Calculated properties

| Formula | Symmetry | System | Method | Remark | Result |
|---|---|---|---|---|---|
| L12 TiCo3 | Pm-3m | Ti-site Ni, 1 in 8 | DFT (PBEsol) | - | mean density of states in a window of roughly ±0.4 eV centred on E_F 1.203 states/eV per atom; spin polarization P close to the Fermi level -49.85 %; net spin magnetisation per cell 24.76 μB; largest atomic spin magnetic moment 1.254 μB |
| Nb2CrB2 | P4/mbm | - | DFT (r2SCAN) | - | mean density of states in a window of roughly ±0.4 eV centred on E_F 0.321 states/eV per atom |
| La2Ir3NiP4 | P-4m2 | neutral P antisite on the Ni site, 40-atom cell | DFT (r2SCAN) | - | mean density of states in a window of roughly ±0.4 eV centred on E_F 0.397 states/eV per atom |
| Ag9In2Ga | P4/mmm | neutral In interstitial, 24-atom cell | DFT (PBEsol) | doubtful | mean density of states in a window of roughly ±0.4 eV centred on E_F 0.263 states/eV per atom |
| Hf2TiNbSi8 | C222 | - | DFT (PBEsol) | - | mean density of states in a window of roughly ±0.4 eV centred on E_F 0.265 states/eV per atom |
| Ba3Sc2NbO9 | P-3m1 | neutral Ba vacancy (site 2 of 2), 30-atom cell | DFT (r2SCAN) | - | mean density of states in a window of roughly ±0.4 eV centred on E_F 0.723 states/eV per atom |
| Hf3C2Si | P63/mmc | Hf-site Nb (3-fold site), 1 in 18 | DFT (PBEsol) | - | mean density of states in a window of roughly ±0.4 eV centred on E_F 0.271 states/eV per atom |
| La4YCu5 | P4/mmm | - | r²SCAN+rVV10 | - | mean density of states in a window of roughly ±0.4 eV centred on E_F 0.871 states/eV per atom |
| KNa2NiO2 | I4/mmm | neutral Ni vacancy, 30-atom cell | DFT (PBEsol) | - | mean density of states in a window of roughly ±0.4 eV centred on E_F 0.371 states/eV per atom; spin polarization P close to the Fermi level -98.50 %; net spin magnetisation per cell 5 μB; largest atomic spin magnetic moment 0.858 μB |
| La3RhAl3Sn2 | P31m | - | r²SCAN+SOC | - | mean density of states in a window of roughly ±0.4 eV centred on E_F 0.432 states/eV per atom |
| Sc4ZnN3 | P63/mmc | - | r²SCAN+SOC | - | mean density of states in a window of roughly ±0.4 eV centred on E_F 0.362 states/eV per atom |
| V3C | Pmmn | neutral C vacancy, 32-atom cell | DFT (r2SCAN) | - | mean density of states in a window of roughly ±0.4 eV centred on E_F 0.688 states/eV per atom |